DFT results

hydrogen-free silicon oxycarbide glass with 9 atomic percent carbon (simulated as Si<sub>42</sub>C<sub>10</sub>O<sub>64</sub>), reaction Si-O + H2 → Si-H + H-O of one molecule with one Si-O bond, at one Si–O–Si linkage of 125°, 1.7 Å breaking bond selected for a low-energy saddle point, target Si bonded to 3 O and 1 C, leaving O to 2 Si
functional: rev-vdW-DF2 on r2SCAN+rVV10 geometries
remark: the same calculation in r2SCAN+rVV10 missed its lab check on reaction energies; the glass is a bond-switching model
energy of reaction from the separated gas molecule and glass, negative when energetically favored: -0.09 eV

elementary step CH<sub>2</sub>NH<sub>2</sub>* → CHNH<sub>2</sub>* + H* at the Al/Ni-terminated (110) surface of NiAl
functional: RPBE//rev-vdW-DF2
remark: not checked against measurements
Δ<sub>r</sub>E for separately adsorbed species: 0.39 eV

unpassivated a-HfO<sub>2</sub> slab without adsorbates, reaction [C2H6N]* + MoCl5 → Cl* + [C2H6N]MoCl4* at a full inhibitor layer of (dimethylamino)trimethylsilane (bound by SiMe3(NMe2) → SiC3H9* + C2H6N*; 0.8 per nm²), 1.19 nm² periodic slab model
functional: HSE06-D3(BJ)//r2SCAN+rVV10
remark: not checked against measurements; one patch of a glass that a learned potential made
reaction energy from the separated reactants to the adsorbed products: -3.52 eV
ΔE, separated reactants → separated products: -1.19 eV

reaction Al(N(CH3)2)(CH3)* → Al(N(CH3)2)* + CH3* on Al/Sc-terminated Al3Sc(111)
functional: optB88-vdW//rev-vdW-DF2
remark: this method puts whole depositions too far uphill
Δ<sub>r</sub>E for separately adsorbed species: 0.69 eV

the reaction MoOF3* → MoF3* + O* on Mo(111)
functional: optB88-vdW//rev-vdW-DF2
remark: this method puts whole depositions too far uphill
Δ<sub>r</sub>E for separately adsorbed species: -0.37 eV

the reaction CH2CH* → CH2C* + H* on Al-terminated Al3Ti(110)
functional: r2SCAN+rVV10//rev-vdW-DF2
remark: not checked against measurements
Δ<sub>r</sub>E for separately adsorbed species: 0.07 eV

the reaction WO2F2* → WOF2* + O* on Si-terminated tetragonal WSi2(112)
functional: r2SCAN+rVV10//rev-vdW-DF2
remark: this method puts whole depositions too far uphill; the surface itself rearranges
Δ<sub>r</sub>E for separately adsorbed species: 0.69 eV

otherwise clean GaN(10-10), reaction NH2* → NH* + H* (decomposition of an adsorbed fragment; the group's H moves to a surface N atom that is three or more bonds from its site, and its N atom bonds to a surface Ga atom that is two bonds from its site) at two bonded surface atoms (Ga-NH2 and N-H), 1.32 nm² cell
functional: RPBE//r2SCAN+rVV10
remark: not checked against measurements
reaction energy (ΔE<sub>rxn</sub>): 0.30 eV

clean W(110), reaction SiH2I2 → SiHI* + H* + I* (in which further bonds part too), 1.13 nm² periodic slab model
functional: RPBE//r2SCAN+rVV10
remark: not checked against measurements; other bonds change too
reaction energy from the separated reactants to the adsorbed products: -3.66 eV

CH<sub>3</sub>CH<sub>2</sub>CH<sub>3</sub>* dissociation to CH<sub>3</sub>CH<sub>2</sub>CH<sub>2</sub>* + H* at the (0001) surface of ruthenium
functional: RPBE//rev-vdW-DF2
remark: not checked against measurements
Δ<sub>r</sub>E for separately adsorbed species: 0.25 eV

reaction Ir(MeCp)(chd)* + H* → Ir(chd)* + MeCpH* on Ir(211), MeCpH: 1-methylcyclopentadiene, chd: 1,3-cyclohexadiene
functional: RPBE//rev-vdW-DF2
remark: this method puts whole depositions too far uphill
Δ<sub>r</sub>E for separately adsorbed species: -1.34 eV

clean AlN(10-10) slab, etch step *NH2 + *NH → *N + NH3(g) (NH3 forming from NH2 and a neighbouring NH; once the site has reacted with 3 HCl), in-plane supercell area: 0.93 nm2
functional: RPBE//r2SCAN+rVV10
remark: not checked against measurements; other bonds change too; the initial surface may have a lower form
reaction energy to separated products at the most favourable site found: 2.89 eV